| Formula | Symmetry | Functional | Remark | Result |
|---|---|---|---|---|
| MoMg4TeO10 | Amm2, orthorhombic | r2SCAN | - | formation enthalpy -2.3 eV/atom |
| Al2NiTi | P4/mmm, tetragonal | WC | - | calculated electronic band gap 0.0 eV |
| ordered Rb0.2Cs0.2K0.6F | Cm, monoclinic | PBEsol | - | electron effective mass m* 0.48 m₀ |
| AgLaO3 | R-3c, rhombohedral | PBEsol | without LO-TO splitting | ω_max(Γ) 564 1/cm |